Computed values

Crystal, Symmetry, System, Functional, Remark, Result
W3Ta3C2N, P3, -, SevenNet-l3i5 (machine-learned potential), -, lowest ω_opt(Γ) (< 0 if imaginary) 84.94 cm-1
MoTi, Cmmm, +1% strain applied along the [001] axis, MACE-MPA-0 (machine-learned potential), -, lowest ω_opt(Γ) (< 0 if imaginary) 167.6 cm-1
ZnAu, P6_3/mmc, -, PBE, -, lowest ω_opt(Γ) (< 0 if imaginary) 69.07 cm-1
Mg3B2S6, Pnnm, -, MACE-MPA-0 (machine-learned potential), -, lowest ω_opt(Γ) (< 0 if imaginary) 68.64 cm-1
MnCdSe2, P3m1, -, PBEsol, not the ground state, lowest ω_opt(Γ) (< 0 if imaginary) 37.69 cm-1
BiCl3, C2/m, in the BiBr3 lattice, PBE+D3(BJ), -, lowest ω_opt(Γ) (< 0 if imaginary) 36.49 cm-1; mean high-frequency relative permittivity 3.502; static refractive index n(0) averaged over directions 1.871
Ga5CdLi6, P3m1, -, SevenNet-0 (machine-learned potential), -, lowest ω_opt(Γ) (< 0 if imaginary) 26.27 cm-1
Bi2Se2Te, -, "freestanding sheet, under an in-plane biaxial strain of -2%", LDA, -, lowest ω_opt(Γ) (< 0 if imaginary) 44.29 cm-1
Si-III, -, at 3 gigapascals, PBEsol, -, lowest ω_opt(Γ) (< 0 if imaginary) 136.5 cm-1
TaHfO4, P2_1/c, -, SevenNet-0 (machine-learned potential), -, lowest ω_opt(Γ) (< 0 if imaginary) -32.83 cm-1
orthorhombic GeS, Pnma, ε_biax = +1.2% in the (100) plane, rev-vdW-DF2, -, lowest ω_opt(Γ) (< 0 if imaginary) 45.79 cm-1
Bi3Te2Se, P3m1, -, PET-MAD-S 1.6+D3(BJ) (machine-learned potential), -, lowest ω_opt(Γ) (< 0 if imaginary) 15.47 cm-1
SnZnO3, R3m, -, MACE-MPA-0+D3(BJ) (machine-learned potential), -, lowest ω_opt(Γ) (< 0 if imaginary) 117.6 cm-1
TiW, Cmmm, +2.4% shear strain between [010] and [100], PBE, -, lowest ω_opt(Γ) (< 0 if imaginary) 145.1 cm-1
NiSi2, Fm-3m, -, GFN1-xTB (tight binding), -, lowest ω_opt(Γ) (< 0 if imaginary) 175.7 cm-1
InGaAsSb, P3m1, -, PBE, -, lowest ω_opt(Γ) (< 0 if imaginary) 39.64 cm-1